compound & symmetry & functional & remark & formation energy [eV atom⁻¹] \\
\hline
InAg$_2$ & Pnma & optPBE-vdW & doubtful: it includes the strain energy of another functional's geometry & 0.01 \\
Sn$_4$Zn$_4$AsP$_5$Sb$_2$ & P1 & PBEsol & - & -0.11 \\
MoNb$_3$ZrHfN$_6$ & Amm2 & PET-OMAD-S (machine-learned potential) & - & -1.36 \\
RuHf$_2$Si$_2$ & P4/mbm & HSE06 & doubtful: it includes the strain energy of another functional's geometry & -1.00 \\